Simulation summary

compound	symmetry	case	functional	enthalpy of formation [eV/atom]
PdSb₂	Pa3̄	-	r2SCAN	-0.34
LuMg2TaN4	P2/c	-	r2SCAN	-1.48
RbSn2Ta3O10	Amm2	-	r2SCAN	-2.54
TlCu(CN)2	P4/mmm	-	r2SCAN	0.30
NiCoFe₄O₈	C2/m	-	r2SCAN+U	-1.60
BaCrO₃	P6₃/mmc	-	r2SCAN+U	-2.57
Mn₂FeReO₈	P2	-	r2SCAN+U	-1.82
RbKPd	F4̄3m	-	r2SCAN+rVV10	0.15
MoOs₅Si₄	P4mm	-	r2SCAN	-0.24
K₂IrBr₆	I4/m	-	r2SCAN+rVV10	-1.09
NaMnAlAs₂	I4̄m2	-	r2SCAN	-0.56
Ba₂V₅O₉	P4/mmm	no spin	PBE	-2.45